{"formula": "tetragonal CeNiSi", "sg": "I4_1md", "xc": "r²SCAN", "interband ε_2 at 3 eV": 9.0, "interband ε_2 at 5 eV": 7.6}